DFT results

Formula  Case  Theory  Remark  Average rate of phonon scattering by defects at 1.5 THz from bond-stiffness changes alone [ns⁻¹]  Average rate of phonon scattering by defects at 2 THz from bond-stiffness changes alone [ns⁻¹]  Average rate of phonon scattering by defects at 3 THz from bond-stiffness changes alone [ns⁻¹]  Average rate of phonon scattering by defects at 4 THz from bond-stiffness changes alone [ns⁻¹]  Average rate of phonon scattering by defects at 6 THz from bond-stiffness changes alone [ns⁻¹]  Average rate of phonon scattering by defects at 8 THz from bond-stiffness changes alone [ns⁻¹]
monoclinic hafnium oxide  Mn_Hf, charge state -2, 5 unpaired electrons, free-carrier scattering neglected, defect concentration 1 × 10²⁰ cm⁻³  PBEsol (partly with r²SCAN force constants) + T-matrix and Boltzmann transport  the same calculation in r2SCAN missed its lab check on dopants that give free carriers; the defect's scattering is probably a little low; leaves out scattering by the defect's spin or reorientation; the host's anharmonic force constants fit less well than usual  5.7  42  87  62  83  92